DFT results

At the RPBE//rev-vdW-DF2 level, the reaction Ru(cymene)(chd)* → Ru(cyclo[C(CH(CH2)(CH3))CHCHC(CH3)CHCH])(chd)* + H* on Ru(10-15) precovered with 11.8 H per nm² (1.69 nm² cell, chd: 1,3-cyclohexadiene, cymene: p-cymene) (remark: an adsorbate's ring lies on the surface, and has nearly left its metal; an adsorbed state may be short-lived; it may split as it lands; the barrier may be far too high, as the path may not begin at the reactant's lowest pose; the reactant is unbound in this method, so this means little) shows an activation barrier relative to the adsorbed reactant of 1.29 eV.
According to r2SCAN+rVV10//rev-vdW-DF2, the reaction Al(N(CH3)2)(acac)* → Al(acac)* + N(CH3)2* on Al/Cu-terminated θ-CuAl2(101) (acac: acetylacetonate) (remark: the same calculation in rev-vdW-DF2 missed its lab check) has an activation barrier relative to the adsorbed reactant of 0.88 eV.
According to optB88-vdW//rev-vdW-DF2, the decomposition of HBr* to Br* and H* on the (10$\bar{1}$2) surface of NbSi$_{2}$, Si-terminated and precovered with 6.5 Br per nm² (slab area 1.53 × 10⁻¹⁴ cm² per cell) (remark: the same calculation in rev-vdW-DF2 missed its lab check on clean surfaces' barriers; the surface itself rearranges) has an activation barrier relative to the adsorbed reactant of 0.69 eV, a reverse activation barrier from the separately adsorbed products of 1.34 eV and a transition-state level on the energy profile, with the gas-phase reactant as zero of 0.37 eV.
According to rev-vdW-DF2, the dissociation of adsorbed CH$_{2}$CCH into adsorbed CHCCH and H on Rh(100) (remark: this method missed its lab check) has an activation barrier relative to the adsorbed reactant of 0.82 eV.
According to r2SCAN+rVV10//rev-vdW-DF2, dissociation of adsorbed SiH$_{3}$N(CH$_{3}$)$_{2}$ into adsorbed N(CH$_{3}$)$_{2}$ and SiH$_{3}$ on Co/Si-terminated CoSi(100) with 0.6 1,4-diisopropyl-1,4-diazabutadiene (iPr-dad) per nm² already adsorbed (1.56 nm² cell, iPr-dad: 1,4-diisopropyl-1,4-diazabutadiene) (remark: the same calculation in rev-vdW-DF2 missed its lab check on clean surfaces' barriers; it may split as it lands; the energy of spin polarization is rev-vdW-DF2's; only an estimate, as no saddle converged; the slab's lower magnetic state isn't used) has an activation barrier relative to the adsorbed reactant of 1.37 eV.
At the rev-vdW-DF2 level, the reaction HI* → H* + I* on Al-terminated γ-TiAl(110) precovered with 7.3 I per nm² (1.37 nm² cell) (remark: this method missed its lab check on clean surfaces' barriers; the surface itself rearranges; the layer rearranges into a lower form than its reference; the layer has a lower arrangement that the search missed; counts from the reactant's rearranged layer; the search may have missed a lower arrangement of the layer; may include a further rebuilding of the surface) shows an activation barrier relative to the adsorbed reactant of 0.45 eV.
At the optB88-vdW//rev-vdW-DF2 level, the reaction Ru(C6H6)(chd)* → Ru(C6H6)* + chd* on Al-terminated RuAl(100) precovered with 4.3 C2H5 per nm² (1.61 nm² cell, chd: 1,3-cyclohexadiene) (remark: the same calculation in rev-vdW-DF2 missed its lab check on clean surfaces' barriers; only an estimate, as no saddle converged) shows an activation barrier relative to the adsorbed reactant of 5.18 eV and a transition-state level on the energy profile, with the gas-phase reactant as zero of 4.44 eV.
According to rev-vdW-DF2, the reaction IrO(CH2CHCH2)* → Ir(CH2CHCH2)* + O* on Ir(100) (remark: this method missed its lab check) has an activation barrier relative to the adsorbed reactant of 0.71 eV.
At the rev-vdW-DF2 level, the surface reaction SiH$_{3}$N(CH$_{3}$)$_{2}$(a) → N(CH$_{3}$)$_{2}$(a) + SiH$_{3}$(a) on Si-terminated TaSi$_{2}$(10$\bar{1}$2) with I preadsorbed at 6.5 atoms nm⁻² (slab area 1.53 × 10⁻¹⁴ cm² per cell) (remark: this method missed its lab check on clean surfaces' barriers; the surface itself rearranges; an adsorbed state may be short-lived; it may split as it lands; the layer rearranges into a higher form than its reference, and a lower one may exist; the search may have missed a lower arrangement of the layer) shows an activation barrier relative to the adsorbed reactant of 2.86 eV.
According to rev-vdW-DF2, the reaction AlH(CH3)2Cl* → Al(CH3)2Cl* + H* on Al/Cu-terminated η2-CuAl(001) (axes b < c < a) (remark: this method missed its lab check) has an activation barrier relative to the adsorbed reactant of 0.56 eV.
At the rev-vdW-DF2 level, Al(iPr-amd)(CH$_{3}$)* → Al(CH$_{3}$)* + iPr-amd* on Ni$_{2}$Al$_{3}$(10$\bar{1}$1) (Al-terminated) (iPr-amd: N,N'-diisopropylacetamidinate) (remark: this method missed its lab check; DFT didn't follow the whole path) shows an activation barrier relative to the adsorbed reactant of 1.33 eV.
At the RPBE//rev-vdW-DF2 level, the dissociation of adsorbed RhCl(CO)$_{2}$ into adsorbed Rh(CO)$_{2}$ and Cl on C$_{2}$H$_{5}$-precovered Al/Rh-terminated RhAl(110) (4.0 C$_{2}$H$_{5}$/nm²) (slab area 1.01 × 10⁻¹⁴ cm² per cell) shows an activation barrier relative to the adsorbed reactant of 0.08 eV and a transition-state level on the energy profile, with the gas-phase reactant as zero of -0.80 eV.
At the RPBE//rev-vdW-DF2 level, the surface reaction Hf(CH$_{3}$O)(CH$_{3}$)_ads → Hf(CH$_{3}$)_ads + CH$_{3}$O_ads at the Hf/N-terminated (100) surface of HfN shows an activation barrier relative to the adsorbed reactant of 1.66 eV.
At the RPBE//rev-vdW-DF2 level, the SiH$_{3}$Cl* → SiH$_{3}$* + Cl* step on IrSi(011) with Si termination, axes b < a < c, and 19.1 Ir per nm² preadsorbed (slab area 1.57 × 10⁻¹⁴ cm² per cell) (remark: it may split as it lands; the path may rise further; only an estimate, as no saddle converged; a reactant or product has no intact minimum; further bonds break past the saddle) shows an activation barrier relative to the adsorbed reactant of 0.35 eV.
At the r2SCAN+rVV10//rev-vdW-DF2 level, cyclo[CCHCHCHCH](ads) → cyclo[CCCHCHCH](ads) + H(ads) on Si/Ti-terminated TiSi$_{2}$(131) (C54 structure, axes a < b < c) (remark: the same calculation in rev-vdW-DF2 missed its lab check) shows an activation barrier relative to the adsorbed reactant of 0.94 eV.
At the RPBE//rev-vdW-DF2 level, CH$_{3}$CH(CH$_{3}$)OH* → CH$_{3}$CH(CH$_{2}$)OH* + H* on Cp-precovered Mo(110) (2.3 Cp/nm²) (slab area 1.75 × 10⁻¹⁴ cm² per cell) (remark: the reactant is unbound in this method, so this means little) shows an activation barrier relative to the adsorbed reactant of 0.88 eV.
At the r2SCAN+rVV10//rev-vdW-DF2 level, the reaction SiCl4* → SiCl3* + Cl* on Ni-terminated δ-Ni2Si(100) (axes b < a < c) precovered with 2.9 PF3 per nm² (1.05 nm² cell) (remark: the same calculation in rev-vdW-DF2 missed its lab check on clean surfaces' barriers; the layer rearranges into a higher form than its reference, and a lower one may exist; the saddle is mainly another motion than the bond's breaking) shows an activation barrier relative to the adsorbed reactant of 0.52 eV and a reverse activation barrier from the separately adsorbed products of 1.94 eV.
At the rev-vdW-DF2 level, the Pt(CH$_{3}$)$_{2}$(CO)$_{2}$* → Pt(CH$_{2}$)(CH$_{3}$)(CO)$_{2}$* + H* step on PtSi(011) with Si termination, axes b < a < c, and 5.7 Cl per nm² preadsorbed (slab area 1.58 × 10⁻¹⁴ cm² per cell) (remark: this method missed its lab check on clean surfaces' barriers; the surface itself rearranges) shows an activation barrier relative to the adsorbed reactant of 1.65 eV and a transition-state level on the energy profile, with the gas-phase reactant as zero of 1.27 eV.
At the RPBE//rev-vdW-DF2 level, the surface reaction CHCHCC_ads → CHCC_ads + CH_ads at the Si/Ti-terminated (0001) surface of Ti$_{5}$Si$_{3}$ (remark: the program warned about an electronic state; a much lower path may exist) shows an activation barrier relative to the adsorbed reactant of 1.80 eV.
According to rev-vdW-DF2, the surface reaction Al(C$_{2}$H$_{5}$)I$_{2}$* → Al(C$_{2}$H$_{5}$)I* + I* on aluminum-terminated D023-ZrAl$_{3}$(110) (remark: this method missed its lab check) has an activation barrier relative to the adsorbed reactant of 0.07 eV and a transition-state level on the energy profile, with the gas-phase reactant as zero of -2.12 eV.
According to rev-vdW-DF2, the reaction SiH$_{3}$CH$_{3}$* → SiH$_{2}$CH$_{3}$* + H* on Si-terminated tetragonal MoSi$_{2}$(112) precovered with 4.0 PF$_{3}$ per nm² (slab area 1.24 × 10⁻¹⁴ cm² per cell) (remark: this method missed its lab check on clean surfaces' barriers; the surface itself rearranges; the layer rearranges into a lower form than its reference; the layer has a lower arrangement that the search missed; counts from the reactant's rearranged layer; the top may be too high, as its layer is in a higher form than the reactant's; the search may have missed a lower arrangement of the layer; only an estimate, as no saddle converged) has an activation barrier relative to the adsorbed reactant of 0.97 eV.
According to RPBE//rev-vdW-DF2, the reaction NiCp(NO)* → Ni(NO)* + (Cp)* on Ni(111) (remark: only an estimate, as no saddle converged) has an activation barrier relative to the adsorbed reactant of 1.37 eV and a transition-state level on the energy profile, with the gas-phase reactant as zero of 0.81 eV.
At the RPBE//rev-vdW-DF2 level, Mo(NH)(PF$_{3}$)$_{3}$* → Mo(NH)(PF$_{3}$)$_{2}$* + PF$_{3}$* on the Mo/N-terminated β-Mo$_{2}$N(001) surface (remark: only an estimate, as no saddle converged) shows an activation barrier relative to the adsorbed reactant of 0.56 eV.
At the RPBE//rev-vdW-DF2 level, the splitting of surface-bound CH$_{2}$CHCHC into surface-bound CHCHCHC and one hydrogen adatom on the nickel/silicon-terminated (010) face of NiSi (b the shortest axis, c the longest) shows an activation barrier relative to the adsorbed reactant of 0.96 eV.